Computed values

Compound & Space group & System & Functional & Remark & Result \\
\hline
Mg3CdTe4 & P-43m & Er on Cd's site, an ordered alloy & DD-RSH-CAM & a charge may not be stable; this method missed its lab check on levels & emission width at 300 K (hole capture at charge 0) 0.48 eV \\
InAl3P4 & P-43m & Ag on In's site, an ordered alloy & HSE06 & - & emission width at 300 K (electron capture at charge -1) 0.26 eV \\
Zn$_{7}$MgSe$_{8}$ & F$\bar{4}$3m & niobium at the magnesium position ($\mathrm{Nb_{Mg}}$), ordered alloy & HSE06 & - & emission width at 300 K (electron capture at charge +2) 0.31 eV \\
2H-MoTe$_{2}$ & P6$_{3}$/mmc & gadolinium at the molybdenum position ($\mathrm{Gd_{Mo}}$) & DD-RSH-CAM & the carriers may be the host's own; this method missed its lab check on levels & emission width at 300 K (electron capture at charge 0) 0.16 eV \\
ZrHfO$_{4}$ & Cmmm & silver at the zirconium position ($\mathrm{Ag_{Zr}}$) & HSE06 & - & emission width at 300 K (electron capture at charge -2) 0.66 eV \\
ZnMgSe$_{2}$ & P$\bar{4}$m2 & interstitial tantalum ($\mathrm{Ta_{i}}$), ordered alloy & DD-RSH-CAM & a lower state may be missing; this method missed its lab check on levels & emission width at 300 K (hole capture at charge +1) 0.45 eV \\
rhombohedral LaAlO3 & R-3c & Ru on La's site & DD-RSH-CAM & - & emission width at 300 K (hole capture at charge -1) 0.68 eV \\